Relaxed structures from a DFT study of interstitial H near the interface of Al2SiO5 on GaN(0001)

They can include metastable forms and reference structures, such as a clean host or a free molecule. Learned potentials proposed many of the starting structures, and made any amorphous part.

A periodic cell (Al30Ga75H5N75O76Si15, charge +1), relaxed in r2SCAN:
276
Lattice="11.4785 0 0 -0.4415 11.47 0 0.5053 -0.5656 23.5528" pbc="T T T"
N 3.576 0.906 0.035
N 7.217 8.582 0.028
N 0.994 10.119 0.027
N 0.452 1.65 0.063
N 2.67 3.957 0.069
N 8.047 5.542 0.087
N 10.272 7.828 0.052
N 9.373 10.853 0.074
Ga 8.45 0.71 0.504
Ga 5.375 1.479 0.501
Ga 10.667 2.996 0.639
Ga 7.553 3.719 0.558
Ga 4.479 4.492 0.588
Ga 1.384 5.271 0.621
Ga 9.856 5.985 0.607
Ga 6.672 6.815 0.628
Ga 5.826 9.806 0.551
Ga 2.812 10.533 0.593
Ga 2.229 2.179 0.685
Ga 0.57 8.326 0.655
Ga 8.917 9.065 0.716
Ga -0.338 11.363 0.718
H 3.728 7.644 1.816
N 8.473 0.678 2.481
N 5.393 1.434 2.48
N 7.591 3.73 2.521
N 5.841 9.871 2.524
N 2.287 2.189 2.609
N 10.687 2.974 2.585
N 4.505 4.494 2.556
N 1.426 5.295 2.572
N 9.826 6.029 2.563
N 6.715 6.797 2.583
N 0.566 8.322 2.584
N 8.94 9.086 2.631
N 2.761 10.605 2.559
N -0.344 11.363 2.633
N 3.647 7.572 2.821
Ga 6.721 0.182 3.173
Ga 3.638 0.925 3.201
Ga 8.909 2.459 3.179
Ga 5.83 3.212 3.172
Ga 2.744 3.99 3.206
Ga 11.137 4.755 3.219
Ga 8.05 5.513 3.186
Ga 10.266 7.807 3.234
Ga 7.151 8.584 3.216
Ga 1.005 10.107 3.249
Ga 9.35 10.885 3.228
Ga 0.523 1.691 3.25
Ga 4.998 6.23 3.257
Ga 1.832 7.04 3.288
Ga 4.104 9.416 3.278
N 6.724 0.173 5.133
N 8.926 2.457 5.132
N 5.833 3.222 5.127
N 8.052 5.518 5.142
N 3.63 0.926 5.158
N 0.538 1.687 5.194
N 2.744 3.985 5.159
N 11.148 4.752 5.161
N 4.959 6.271 5.185
N 1.865 7.054 5.212
N 10.272 7.822 5.177
N 7.157 8.585 5.165
N 4.079 9.364 5.206
N 0.993 10.112 5.192
N 9.367 10.881 5.171
Ga 11.573 -0.097 5.838
Ga 8.487 0.683 5.8
Ga 5.394 1.445 5.785
Ga 2.309 2.203 5.819
Ga 10.688 2.969 5.794
Ga 7.6 3.729 5.773
Ga 4.511 4.489 5.803
Ga 1.431 5.258 5.819
Ga 9.822 6.029 5.786
Ga 6.724 6.792 5.798
Ga 3.648 7.562 5.826
Ga 8.928 9.091 5.804
Ga 5.846 9.866 5.825
Ga 0.552 8.339 5.852
Ga 2.749 10.625 5.854
N 8.501 0.68 7.747
N 5.385 1.454 7.73
N 10.7 2.971 7.741
N 7.604 3.726 7.724
N 4.504 4.5 7.745
N 9.836 6.032 7.726
N 6.713 6.791 7.738
N 11.569 -0.103 7.8
N 2.307 2.197 7.785
N 1.438 5.266 7.758
N 3.649 7.557 7.762
N 0.57 8.353 7.797
N 8.936 9.085 7.755
N 5.835 9.862 7.767
N 2.748 10.612 7.807
Ga 8.058 5.524 8.323
Ga 6.722 0.194 8.357
Ga 3.645 0.921 8.422
Ga 0.525 1.69 8.402
Ga 8.94 2.467 8.381
Ga 5.828 3.238 8.374
Ga 2.753 3.995 8.409
Ga 11.153 4.751 8.371
Ga 4.949 6.273 8.415
Ga 1.892 7.051 8.407
Ga 10.277 7.816 8.379
Ga 7.164 8.572 8.381
Ga 4.072 9.323 8.445
Ga 9.352 10.859 8.434
Ga 0.99 10.134 8.49
N 8.079 5.54 10.246
N 6.715 0.221 10.276
N 8.953 2.483 10.34
N 5.821 3.258 10.319
N 11.169 4.748 10.319
N 1.902 7.047 10.337
N 10.312 7.806 10.315
N 7.151 8.56 10.315
N 3.644 0.913 10.387
N 0.507 1.686 10.365
N 2.744 3.998 10.374
N 4.943 6.254 10.369
N 4.071 9.294 10.397
N 9.313 10.847 10.414
N 0.983 10.166 10.5
Ga 5.409 1.459 10.946
Ga 2.291 2.197 10.894
Ga 7.604 3.787 10.862
Ga 9.834 6.032 10.868
Ga 6.723 6.77 10.901
Ga 5.849 9.876 10.899
Ga 8.444 0.705 10.966
Ga 10.702 2.998 10.986
Ga 4.506 4.502 11.048
Ga 1.435 5.293 10.968
Ga 0.588 8.316 10.954
Ga 8.914 9.009 11.022
Ga 11.49 -0.07 11.057
Ga 3.646 7.516 11.126
Ga 2.82 10.593 11.125
H 9.022 8.632 12.498
O 6.023 10.33 12.607
O 7.58 3.825 12.71
O 9.793 5.667 12.713
O 6.838 6.398 12.687
O 8.356 1.077 12.833
O 5.464 1.81 12.807
O 2.247 2.073 12.757
O 0.993 8.194 12.762
O 11.098 0.367 12.909
O 11.109 3.153 12.891
O 4.168 4.162 12.916
O 1.184 5.458 12.867
O 3.585 7.07 12.908
O 3.317 10.508 12.894
Al 7.123 2.253 13.411
Al 0.623 1.773 13.521
Al 11.143 4.828 13.496
Al 8.192 5.423 13.517
Al 3.877 2.245 13.598
Al 2.155 6.661 13.789
Al 9.518 0.182 13.883
O 8.156 10.092 14.017
Si 6.47 10.077 14.094
Si 0.574 8.836 14.187
Al 6.356 7.05 14.286
Si 4.285 4.775 14.444
Si 2.881 10.828 14.395
O 10.513 8.885 14.475
O 1.351 10.22 14.459
O 8.134 7.034 14.619
O 5.955 8.658 14.645
O 3.481 0.929 14.701
Al 8.852 8.627 14.837
O 8.746 4.483 14.905
O 5.557 5.615 14.862
O 6.497 -0.266 15.142
O 7.151 2.403 15.082
O 4.121 3.257 15.128
O 2.935 5.488 15.093
O 1.175 7.553 15.083
O 0.801 1.732 15.19
O 11.183 5.262 15.268
O 9.736 0.766 15.459
O 3.571 10.293 15.846
Si 9.761 4.774 16.048
Al 0.092 6.778 16.411
O 8.648 9.203 16.422
Al 5.635 -0.392 16.625
Al 1.095 0.911 16.616
Si 6.718 2.448 16.573
Al 3.728 2.345 16.69
O 5.365 1.507 16.835
O 10.083 3.413 16.925
Al 2.712 4.988 16.926
O 0.77 10.649 16.898
Al 9.51 1.347 17.011
O 1.664 3.53 17.008
O 9.701 6.141 16.968
O 6.605 3.897 17.222
O 2.729 1.016 17.328
O 1.459 6.188 17.386
O 11.181 8.183 17.381
Al 2.671 10.671 17.393
O 7.808 1.623 17.537
O 3.98 3.865 17.701
O 3.909 6.663 17.658
O 6.709 6.821 17.744
O 6.547 10.12 17.73
Al 11.658 3.277 17.801
Si 8.164 9.699 17.821
O 11.294 1.418 17.922
Si 0.402 9.461 17.957
O 9.382 -0.283 18.214
Al 8.435 6.764 18.218
O 2.039 9.087 18.167
O 4.236 10.819 18.205
Al 2.409 7.349 18.361
Si 5.309 6.92 18.502
Al 5.523 4.059 18.568
O 8.45 8.462 18.841
Al 5.485 10.116 19.197
O 11.249 10.194 19.218
Al 10.747 0.142 19.261
O 11.291 4.112 19.297
O 8.792 5.338 19.278
O 4.963 8.32 19.323
Al 7.521 1.724 19.378
O 9.124 2.566 19.505
O 5.348 5.581 19.523
O 6.163 2.793 19.622
Si 9.693 4.115 19.716
O 7.134 0.053 19.931
O 2.078 6.972 19.966
O 10.649 0.894 20.911
O 5.345 10.063 21.06
O 2.301 4.688 21.226
O 1.73 -0.374 21.302
O 1.382 2.539 21.297
O 10.038 3.845 21.347
O 9.387 7.267 21.294
O 6.34 7.462 21.307
Al 4.6 8.455 21.307
O 2.914 9.045 21.309
O 8.029 9.83 21.349
O 7.615 1.918 21.353
O 4.584 2.6 21.413
Al 5.686 5.826 21.394
O 0.339 6.043 21.438
Si 2.254 6.311 21.403
O 0.231 8.637 21.442
Al 9.393 2.136 21.54
Si 6.214 2.902 21.516
Al 0.417 4.189 21.496
O 6.71 4.437 21.464
O 3.997 6.661 21.493
Si 6.764 10.807 21.478
Al 7.92 8.111 21.68
Al 0.797 0.971 21.765
Al 3.016 3.182 21.774
Si 1.517 9.589 21.801
Si 10.869 7.316 21.856
H 4.034 0.339 22.566
H 8.52 4.982 22.62
H 9.879 10.216 22.607
N 7.168 -0.361 23.257
N 2.231 6.491 23.297
N 9.443 1.919 23.432
N 6.292 2.681 23.42
N 4.613 8.732 23.437
N 11.67 4.159 23.477
N 5.474 5.669 23.487
Ga 4.094 6.921 23.454

A periodic cell (Al30Ga75H5N75O76Si15, charge -1), relaxed in r2SCAN:
276
Lattice="11.4785 0 0 -0.4415 11.47 0 0.5053 -0.5656 23.5528" pbc="T T T"
N 3.583 0.922 0.038
N 7.231 8.619 0.043
N 0.986 10.08 0.044
N 0.483 1.637 0.065
N 2.675 3.993 0.101
N 8.129 5.563 0.111
N 9.378 10.889 0.089
Ga 8.449 0.716 0.522
Ga 5.38 1.502 0.495
Ga 3.648 7.529 0.521
Ga 10.698 2.976 0.646
Ga 7.585 3.758 0.568
Ga 4.496 4.522 0.571
Ga 9.994 6.029 0.639
Ga 6.727 6.822 0.622
Ga 5.843 9.834 0.567
Ga 2.795 10.537 0.587
Ga 2.244 2.212 0.693
Ga 1.329 5.357 0.651
Ga 0.549 8.201 0.667
Ga 8.933 9.094 0.715
Ga -0.312 11.347 0.716
H 0.163 6.534 1.28
N 8.472 0.68 2.501
N 5.403 1.442 2.481
N 7.6 3.734 2.534
N 3.608 7.55 2.525
N 5.846 9.876 2.536
N 2.305 2.177 2.623
N 10.697 2.977 2.6
N 4.526 4.489 2.552
N 1.47 5.238 2.649
N 9.795 6.023 2.628
N 6.718 6.809 2.587
N 0.572 8.372 2.637
N 8.951 9.095 2.64
N 2.765 10.614 2.557
N -0.341 11.382 2.642
Ga 6.715 0.181 3.175
Ga 3.653 0.914 3.192
Ga 8.92 2.467 3.177
Ga 5.841 3.223 3.165
Ga 2.777 3.973 3.215
Ga 11.154 4.77 3.224
Ga 8.036 5.522 3.198
Ga 4.942 6.283 3.164
Ga 1.867 7.045 3.228
Ga 10.286 7.807 3.233
Ga 7.162 8.588 3.203
Ga 4.075 9.327 3.17
Ga 1.011 10.127 3.25
Ga 9.36 10.889 3.227
Ga 0.536 1.701 3.25
N 6.724 0.179 5.141
N 8.93 2.46 5.141
N 5.841 3.224 5.132
N 4.948 6.287 5.134
N 4.075 9.345 5.145
N 3.64 0.924 5.162
N 0.545 1.693 5.206
N 2.761 3.973 5.184
N 11.147 4.754 5.182
N 8.041 5.521 5.166
N 1.873 7.059 5.19
N 10.271 7.829 5.194
N 7.161 8.592 5.163
N 0.996 10.129 5.208
N 9.371 10.888 5.18
Ga 11.578 -0.09 5.838
Ga 8.489 0.686 5.795
Ga 5.396 1.452 5.781
Ga 2.319 2.199 5.819
Ga 10.694 2.975 5.793
Ga 7.603 3.732 5.772
Ga 4.521 4.506 5.779
Ga 1.442 5.264 5.792
Ga 9.819 6.035 5.777
Ga 6.707 6.799 5.771
Ga 3.644 7.562 5.795
Ga 0.561 8.342 5.825
Ga 8.93 9.097 5.798
Ga 5.832 9.862 5.787
Ga 2.763 10.615 5.824
N 5.385 1.461 7.735
N 7.606 3.73 7.732
N 4.511 4.512 7.736
N 9.835 6.039 7.73
N 6.705 6.799 7.727
N 3.65 7.562 7.747
N 5.829 9.869 7.747
N 11.568 -0.097 7.81
N 8.501 0.686 7.751
N 2.309 2.198 7.795
N 10.701 2.974 7.75
N 1.442 5.273 7.75
N 0.572 8.358 7.79
N 8.933 9.095 7.759
N 2.753 10.613 7.796
Ga 6.721 0.196 8.346
Ga 8.055 5.536 8.309
Ga 3.645 0.919 8.417
Ga 0.526 1.695 8.403
Ga 8.94 2.472 8.379
Ga 5.827 3.247 8.366
Ga 2.758 4.004 8.392
Ga 11.157 4.76 8.358
Ga 4.948 6.282 8.406
Ga 1.893 7.057 8.391
Ga 10.278 7.825 8.367
Ga 7.157 8.581 8.364
Ga 4.074 9.325 8.429
Ga 9.351 10.866 8.434
Ga 0.994 10.136 8.478
N 8.076 5.553 10.239
N 6.715 0.229 10.272
N 8.951 2.491 10.344
N 5.818 3.267 10.314
N 11.172 4.757 10.316
N 1.902 7.056 10.329
N 10.31 7.818 10.311
N 7.145 8.571 10.306
N 3.64 0.913 10.391
N 0.504 1.692 10.372
N 2.746 4.006 10.366
N 4.942 6.262 10.368
N 4.074 9.299 10.384
N 9.31 10.857 10.421
N 0.981 10.172 10.503
Ga 5.405 1.468 10.937
Ga 2.291 2.207 10.89
Ga 7.602 3.799 10.85
Ga 9.835 6.043 10.854
Ga 6.72 6.782 10.896
Ga 5.847 9.886 10.898
Ga 8.441 0.715 10.975
Ga 10.701 3.009 10.984
Ga 4.504 4.51 11.048
Ga 1.439 5.302 10.962
Ga 0.587 8.322 10.952
Ga 8.909 9.018 11.018
Ga 11.486 -0.062 11.066
Ga 3.644 7.526 11.12
Ga 2.82 10.589 11.124
H 8.996 8.64 12.496
O 6.019 10.355 12.606
O 7.574 3.848 12.699
O 9.798 5.689 12.704
O 6.845 6.424 12.687
O 8.347 1.104 12.843
O 5.452 1.827 12.794
O 2.234 2.109 12.753
O 0.969 8.178 12.765
O 11.082 0.389 12.921
O 11.102 3.169 12.892
O 4.166 4.176 12.919
O 1.196 5.461 12.866
O 3.575 7.088 12.901
O 3.317 10.419 12.888
Al 7.105 2.28 13.402
Al 0.619 1.791 13.521
Al 11.146 4.846 13.489
Al 8.196 5.445 13.507
Al 3.867 2.253 13.608
Al 2.154 6.673 13.796
Al 9.501 0.217 13.917
O 8.143 10.12 14.016
Si 6.455 10.099 14.098
Si 0.556 8.833 14.188
Al 6.359 7.059 14.295
O 1.331 10.225 14.429
Si 2.878 10.799 14.377
Si 4.278 4.779 14.453
O 10.496 8.9 14.465
O 3.465 0.896 14.63
O 8.135 7.056 14.625
O 5.951 8.669 14.632
O 8.759 4.495 14.879
O 5.563 5.613 14.852
Al 8.839 8.658 14.852
O 7.076 2.436 15.066
O 4.076 3.267 15.138
O 2.955 5.536 15.106
O 1.16 7.56 15.094
O 6.465 -0.256 15.151
O 0.797 1.735 15.194
O 11.207 5.262 15.26
O 9.717 0.799 15.496
O 3.551 10.282 15.841
Si 9.777 4.773 16.025
Al 0.102 6.77 16.449
O 8.652 9.293 16.412
Al 1.05 0.815 16.572
Si 6.645 2.446 16.563
Al 5.616 -0.348 16.652
O 5.271 1.541 16.824
Al 3.595 2.43 16.763
O 10.132 3.385 16.836
O 9.715 6.134 16.948
O 0.764 10.57 16.865
O 1.799 3.528 16.961
Al 2.801 5.076 16.98
Al 9.477 1.425 17.052
O 6.61 3.898 17.213
O 2.676 0.985 17.297
O 1.471 6.198 17.428
O 11.16 8.161 17.421
Al 2.658 10.648 17.393
O 7.722 1.575 17.488
Al 0.26 3.245 17.695
O 3.896 6.619 17.697
O 6.729 6.805 17.687
O 6.534 10.156 17.744
O 4.017 3.906 17.759
Si 8.149 9.734 17.827
O 11.327 1.401 17.879
Si 0.391 9.438 17.986
Al 8.441 6.745 18.23
O 2.027 9.071 18.209
O 4.212 10.826 18.212
O 9.354 -0.248 18.254
Si 5.348 6.913 18.499
Al 2.419 7.34 18.469
Al 5.579 4.086 18.596
O 8.439 8.465 18.8
O 11.324 4.089 19.155
O 8.824 5.281 19.227
O 4.991 8.322 19.235
Al 5.448 10.079 19.212
O 11.238 10.232 19.203
Al 10.743 0.185 19.264
O 9.177 2.513 19.271
Al 7.548 1.721 19.364
O 5.446 5.6 19.521
O 6.21 2.814 19.634
Si 9.747 4.045 19.616
O 7.07 0.087 19.961
O 2.054 6.953 20.063
O 10.685 0.91 20.924
O 5.352 10.024 21.078
O 10.076 3.746 21.236
O 9.36 7.339 21.213
O 1.744 -0.407 21.311
O 7.708 1.989 21.307
O 1.45 2.54 21.272
O 2.325 4.728 21.268
O 6.376 7.52 21.331
O 8.048 9.886 21.339
O 4.626 2.667 21.42
O 11.634 5.969 21.42
O 4.122 6.671 21.417
O 0.246 8.616 21.396
O 2.943 9.031 21.355
Si 6.265 2.949 21.51
Al 0.442 4.215 21.524
O 6.75 4.483 21.485
Al 5.73 5.883 21.494
Si 2.509 6.347 21.477
Al 4.624 8.44 21.538
Si 6.749 10.813 21.48
Al 9.452 2.109 21.623
Al 7.939 8.168 21.698
Al 0.862 0.977 21.762
Al 3.047 3.224 21.807
Si 10.839 7.306 21.805
Si 1.519 9.549 21.821
H 4.033 0.355 22.57
H 8.622 5.007 22.642
H 9.89 10.244 22.623
N 7.171 -0.336 23.254
N 2.383 6.547 23.27
N 6.332 2.697 23.411
N 11.676 4.073 23.43
N 9.453 1.915 23.481
N 5.5 5.719 23.515
N 10.725 7.333 23.544
N 4.635 8.74 23.494

A periodic cell (Al30Ga75H5N75O76Si15, charge -1), relaxed in r2SCAN:
276
Lattice="11.4785 0 0 -0.4415 11.47 0 0.5053 -0.5656 23.5528" pbc="T T T"
N 3.561 0.91 0.03
N 0.98 10.135 0.042
N 0.458 1.666 0.076
N 2.729 3.963 0.086
N 10.283 7.86 0.064
N 7.219 8.566 0.061
N 9.363 10.87 0.094
Ga 8.443 0.732 0.528
Ga 5.371 1.462 0.466
Ga 3.617 7.541 0.535
Ga 7.452 3.85 0.587
Ga 4.614 4.526 0.586
Ga 1.44 5.28 0.623
Ga 9.904 6.009 0.602
Ga 6.68 6.709 0.622
Ga 5.845 9.8 0.569
Ga 2.801 10.554 0.597
Ga 2.245 2.207 0.69
Ga 10.671 3.006 0.677
Ga 0.577 8.332 0.655
Ga 8.914 9.066 0.726
Ga -0.345 11.379 0.723
H 6.288 4.937 1.249
N 8.476 0.666 2.508
N 5.398 1.447 2.466
N 3.614 7.554 2.536
N 5.842 9.88 2.538
N 2.289 2.181 2.62
N 10.706 2.967 2.621
N 7.647 3.692 2.593
N 4.466 4.478 2.594
N 1.416 5.29 2.583
N 9.823 6.031 2.569
N 6.73 6.827 2.609
N 0.561 8.326 2.594
N 8.949 9.091 2.647
N 2.755 10.613 2.562
N -0.347 11.368 2.645
Ga 6.71 0.189 3.17
Ga 3.651 0.926 3.19
Ga 8.933 2.44 3.205
Ga 5.842 3.238 3.159
Ga 2.73 3.987 3.207
Ga 11.136 4.763 3.22
Ga 8.036 5.509 3.183
Ga 4.951 6.27 3.163
Ga 1.884 7.052 3.231
Ga 10.27 7.804 3.23
Ga 7.155 8.594 3.21
Ga 4.079 9.332 3.176
Ga 1.003 10.107 3.239
Ga 9.352 10.882 3.233
Ga 0.536 1.687 3.259
N 6.72 0.181 5.141
N 5.834 3.226 5.135
N 4.946 6.288 5.137
N 4.072 9.348 5.148
N 3.634 0.928 5.159
N 0.543 1.686 5.211
N 8.938 2.448 5.169
N 2.732 3.982 5.175
N 11.143 4.756 5.173
N 8.051 5.524 5.155
N 1.869 7.059 5.184
N 10.27 7.824 5.185
N 7.159 8.598 5.173
N 0.989 10.117 5.193
N 9.369 10.882 5.185
Ga 11.575 -0.096 5.839
Ga 8.485 0.679 5.806
Ga 5.394 1.454 5.781
Ga 2.313 2.202 5.819
Ga 10.695 2.972 5.8
Ga 7.603 3.73 5.762
Ga 4.508 4.506 5.764
Ga 1.429 5.27 5.802
Ga 9.817 6.034 5.782
Ga 6.708 6.799 5.763
Ga 3.645 7.563 5.794
Ga 0.557 8.338 5.829
Ga 8.927 9.094 5.802
Ga 5.829 9.867 5.791
Ga 2.757 10.616 5.819
N 5.381 1.461 7.735
N 7.603 3.733 7.727
N 4.502 4.513 7.727
N 9.833 6.041 7.731
N 6.703 6.8 7.723
N 3.644 7.565 7.746
N 11.566 -0.097 7.81
N 8.498 0.683 7.76
N 2.305 2.201 7.794
N 10.701 2.978 7.755
N 1.435 5.278 7.754
N 0.568 8.359 7.789
N 8.932 9.094 7.761
N 5.825 9.872 7.75
N 2.746 10.615 7.791
Ga 8.05 5.536 8.306
Ga 6.716 0.198 8.351
Ga 3.641 0.921 8.415
Ga 0.523 1.695 8.405
Ga 8.936 2.473 8.378
Ga 5.822 3.251 8.357
Ga 2.754 4.006 8.392
Ga 11.153 4.762 8.366
Ga 4.944 6.282 8.398
Ga 1.891 7.061 8.394
Ga 10.275 7.826 8.372
Ga 7.154 8.582 8.363
Ga 4.07 9.329 8.428
Ga 9.349 10.866 8.44
Ga 0.991 10.139 8.481
N 8.073 5.557 10.237
N 6.712 0.233 10.277
N 8.947 2.494 10.344
N 5.813 3.271 10.307
N 11.168 4.761 10.319
N 1.898 7.061 10.33
N 10.306 7.822 10.313
N 7.143 8.575 10.305
N 3.636 0.917 10.389
N 0.5 1.695 10.373
N 2.742 4.01 10.364
N 4.938 6.266 10.361
N 4.071 9.304 10.383
N 9.307 10.861 10.425
N 0.978 10.176 10.505
Ga 7.597 3.802 10.847
Ga 5.402 1.473 10.935
Ga 2.287 2.211 10.889
Ga 9.83 6.047 10.854
Ga 6.716 6.786 10.891
Ga 5.844 9.889 10.901
Ga 8.437 0.719 10.982
Ga 10.697 3.012 10.985
Ga 4.502 4.514 11.043
Ga 1.437 5.306 10.963
Ga 0.583 8.326 10.955
Ga 8.905 9.022 11.021
Ga 11.482 -0.059 11.071
Ga 3.642 7.531 11.117
Ga 2.818 10.594 11.125
H 9.001 8.656 12.501
O 6.028 10.355 12.609
O 7.567 3.855 12.695
O 9.792 5.696 12.702
O 6.842 6.435 12.683
O 5.449 1.833 12.791
O 2.231 2.117 12.751
O 0.962 8.184 12.768
O 11.076 0.396 12.926
O 8.345 1.111 12.851
O 11.099 3.177 12.892
O 4.166 4.184 12.913
O 1.194 5.469 12.865
O 3.573 7.098 12.898
O 3.32 10.425 12.888
Al 7.1 2.289 13.405
Al 0.616 1.799 13.521
Al 11.143 4.856 13.485
Al 8.189 5.453 13.503
Al 3.865 2.259 13.605
Al 2.154 6.682 13.796
Al 9.497 0.23 13.933
O 8.143 10.129 14.031
Si 6.455 10.105 14.105
Si 0.553 8.841 14.192
Al 6.356 7.068 14.292
Si 4.28 4.785 14.446
O 1.328 10.235 14.422
Si 2.877 10.806 14.376
O 10.495 8.901 14.478
O 3.46 0.904 14.627
O 8.131 7.066 14.625
O 5.947 8.675 14.638
O 5.565 5.619 14.845
O 8.749 4.503 14.874
Al 8.837 8.665 14.867
O 7.065 2.447 15.068
O 4.075 3.274 15.131
O 2.958 5.545 15.098
O 1.163 7.571 15.097
O 6.462 -0.251 15.156
O 0.792 1.738 15.193
O 11.198 5.28 15.253
O 9.714 0.808 15.515
O 3.547 10.288 15.84
Si 9.77 4.783 16.016
Al 0.099 6.776 16.448
O 8.653 9.294 16.429
Al 1.037 0.806 16.565
Si 6.633 2.45 16.567
Al 5.615 -0.338 16.659
O 5.257 1.546 16.82
Al 3.579 2.436 16.755
O 10.139 3.387 16.804
O 1.809 3.53 16.931
O 0.753 10.563 16.857
Al 2.804 5.083 16.971
O 9.702 6.133 16.951
Al 9.472 1.462 17.064
O 6.604 3.901 17.22
O 2.665 0.984 17.291
O 1.467 6.197 17.418
O 11.159 8.157 17.434
Al 2.655 10.652 17.391
O 7.707 1.562 17.482
Al 0.268 3.248 17.661
O 3.885 6.625 17.688
O 6.718 6.791 17.72
O 4.011 3.909 17.755
Si 8.151 9.73 17.847
O 6.533 10.148 17.76
O 11.332 1.406 17.875
Si 0.386 9.442 17.988
Al 8.436 6.734 18.241
O 2.024 9.079 18.209
O 4.21 10.83 18.213
O 9.346 -0.249 18.277
Si 5.327 6.91 18.511
Al 2.408 7.344 18.461
Al 5.566 4.082 18.603
O 8.446 8.452 18.811
O 11.338 4.115 19.105
O 9.205 2.523 19.191
O 4.961 8.322 19.24
Al 5.439 10.077 19.218
O 11.241 10.241 19.208
Al 10.74 0.197 19.267
O 8.84 5.284 19.252
Al 7.577 1.715 19.364
O 5.386 5.597 19.533
O 6.219 2.795 19.609
Si 9.776 4.038 19.587
O 7.079 0.081 19.982
O 2.007 6.964 20.05
O 10.665 0.919 20.932
O 5.336 10.018 21.081
O 10.129 3.733 21.215
O 1.721 -0.373 21.309
O 7.75 2.03 21.251
O 1.416 2.565 21.308
O 4.578 2.632 21.318
O 2.308 4.731 21.306
O 9.37 7.307 21.293
O 6.332 7.502 21.331
O 8.031 9.828 21.337
O 4.026 6.699 21.443
O 0.221 8.638 21.444
O 2.913 9.052 21.356
Si 6.227 2.913 21.468
O 6.656 4.468 21.485
Al 5.642 5.877 21.505
O 0.224 5.998 21.466
Si 2.409 6.358 21.486
Al 4.592 8.441 21.541
Si 6.752 10.778 21.483
Al 0.453 4.218 21.57
Al 9.45 2.126 21.672
Al 7.908 8.116 21.723
Al 0.827 0.997 21.776
Al 3.052 3.214 21.794
Si 1.501 9.589 21.819
Si 10.853 7.309 21.857
H 8.68 5.048 22.506
H 4.011 0.345 22.563
H 9.867 10.229 22.627
N 7.181 -0.37 23.255
N 6.282 2.588 23.292
N 2.298 6.525 23.358
N 9.435 1.95 23.516
N 11.705 4.153 23.513
N 8.674 5.022 23.523
N 5.413 5.758 23.467
N 4.612 8.745 23.499
